TaNbC₂ (space group I4₁/amd, tetragonal), (001)-oriented surface, 4.4 Å film | DFT-HSE06 (remark: doubtful) | vacuum work function: 3.12 eV
β′-Mg₉Si₅ | PET-MAD-S 1.6 (machine-learned potential) | enthalpy of formation: -0.11 eV/atom
YRhGe (space group Pnma, orthorhombic), neutral vacant germanium site, 24-atom cell, from the pure elements | DFT-r2SCAN | defect formation energy: 2.85 eV
Mg6ZnAl (space group C2/m) | DFT-HSE06 | electronic DOS in a window of about ±0.4 eV centered on the Fermi energy: 0.313 states/eV per atom
ZnHfN₂ (space group P3m1, trigonal), (112̄0)-oriented surface, 6.5 Å film | HSE12 (remark: doubtful: it includes the strain energy of another functional's geometry) | surface energy: 1.63 J/m²
La₂InGe₂ (space group P4/mbm, tetragonal) | DFT-PBEsol | unit-cell parameter a: 7.593 Å | c-axis length: 4.400 Å | ρ: 7.042 g cm⁻³ | avg. NN distance rNN: 2.853 Å | mean La–neighbor distance (15 nearest neighbors): 3.519 Å
RbSnCl₂I (space group P1̄, triclinic), (110)-oriented surface, 18.4 Å film | sX-LDA (remark: doubtful: it includes the strain energy of another functional's geometry) | surface energy: 0.15 J/m²
NbMo₂Pt (space group P4₂/mmc, tetragonal) | DFT-PBEsol | electronic DOS in a window of about ±0.4 eV centered on the Fermi energy: 1.106 states/eV per atom
Ni₅Cu (space group P4/mmm, tetragonal) | DFT-PBEsol | enthalpy of formation: 0.02 eV/atom
Co₆GaAl₅ (space group Cmmm, orthorhombic), (010)-oriented surface, 6.0 Å film | DFT (LDA) (remark: doubtful: it includes the strain energy of another functional's geometry) | surface energy: 2.55 J/m²
Ba₃Ag₅ (space group Cmcm, orthorhombic) | MACE-MPA-0 (machine-learned potential) | V/N: 32.7 Å^3/atom
BaMn₂Ge₂ (space group I4/mmm, tetragonal), yttrium substituting for barium, 1 in 5 | PBEsol+DMFT | largest persistent d-electron local moment in the paramagnet: 2.732 Bohr magnetons | largest instantaneous d-shell magnetic moment: 3.106 Bohr magnetons
Zn3Mo2O9 (space group P21/m), As substituting for O (site 7 of 7), 1 in 18 | N12-SX | theoretical largest spacing between adjacent energy levels near the Fermi level: 1.559 eV | theoretical gap between the highest occupied and lowest unoccupied levels: 1.559 eV | total spin magnetic moment of the cell: 1 Bohr magnetons | largest on-site spin moment: 0.358 Bohr magnetons
MoZn₃ (space group Pm3̄m, cubic), neutral vacant zinc site, 32-atom cell | PBEsol+DMFT | largest persistent d-electron local moment in the paramagnet: 0.130 Bohr magnetons | largest instantaneous d-shell magnetic moment: 1.694 Bohr magnetons
Ba₃Ga₂Al₃ (space group P6₃/mmc, hexagonal) | DFT-r2SCAN | unit-cell parameter a: 5.943 Å | c-axis length: 14.74 Å
Nb₂CrPt₉ (space group P4/mmm, tetragonal), neutral vacant niobium site, 24-atom cell | DFT-r2SCAN | electronic DOS in a window of about ±0.4 eV centered on the Fermi energy: 0.748 states/eV per atom | spin polarization near EF: 29.83 % | total spin magnetic moment of the cell: 6.618 Bohr magnetons | largest on-site spin moment: 3.551 Bohr magnetons
CuSi2P3 (space group Cm) | DFT-PBEsol | bulk elastic modulus: 105 GPa
AuAg₈In₃ (space group P3m1, trigonal), neutral indium antisite on the silver site (site 3 of 8), 48-atom cell, from the pure elements | r2SCAN+D3(BJ) | defect formation energy: -0.34 eV
ScZr₄In (space group C2/m, monoclinic) | DFT-HSE06 | electronic DOS in a window of about ±0.4 eV centered on the Fermi energy: 0.701 states/eV per atom
AuAg₄Al (space group Cmmm, orthorhombic) | PET-OMat-S (machine-learned potential) | bulk elastic modulus: 100 GPa
YPo (space group Fm3̄m, cubic), (001)-oriented surface, 12.5 Å film | DFT-PBEsol | surface energy: 0.12 J/m²
sulphotsumoite (Bi₃Te₂S), gold substituting for bismuth (next to 3 S), 1 in 18 | rVV10 | theoretical gap between the highest occupied and lowest unoccupied levels: 0.000 eV
MgCd₅ZnTe₇ (space group R3m, rhombohedral), chlorine substituting for tellurium (site 5 of 7), 1 in 21 | DFT-r2SCAN | substitution energy: 0.35 eV
HfIr₂In (space group I4/mmm, tetragonal), (100)-oriented surface, 6.4 Å film | MS-PBEl | electronic DOS in a window of about ±0.2 eV centered on the Fermi energy: 0.751 states/eV per atom
Ca₂MgO₃ (space group P3̄m1, trigonal), (112̄0)-oriented surface, 8.1 Å film | sX-LDA | theoretical E_gap: 3.20 eV
Y₃NiSn₅ (space group P31m, trigonal), neutral vacant tin site (9-fold site), 27-atom cell, from the pure elements | DFT-PBEsol | defect formation energy: 0.79 eV
CuI₂Br (space group P2₁/m, monoclinic), (010)-oriented surface, 11.9 Å film | DFT-r2SCAN | avg. NN distance rNN: 2.500 Å | z_max − z_min of the slab's atomic positions: 10.68 Å | shortest nearest-neighbor distance: 2.408 Å
Ag₂BrCl₃ (space group Pm, monoclinic) | r2SCAN+D3(BJ) | enthalpy of formation: -0.52 eV/atom
Zr₂PtGa₂ (space group P4/mbm, tetragonal), neutral vacant platinum site, 30-atom cell, from the pure elements | DFT-HSE06 (remark: doubtful: it includes the strain energy of another functional's geometry) | defect formation energy: 4.52 eV
TaW₂MoN₄ (space group P6̄m2, hexagonal), oxygen substituting for nitrogen (next to 3 Mo and 3 W), 1 in 16 | DFT-r2SCAN | electronic DOS in a window of about ±0.4 eV centered on the Fermi energy: 0.328 states/eV per atom
Mg₂PtAl (space group P6₃/mmc, hexagonal), (112̄0)-oriented surface, 10.9 Å film | DFT-r2SCAN | vacuum work function: 4.28 eV
FeWO₄Cl (space group P4/nmm, tetragonal) | DFT-r2SCAN (remark: not the ground state) | hole eff. mass (directional harmonic avg.): 3.013 m₀ | largest on-site spin moment: 4.081 Bohr magnetons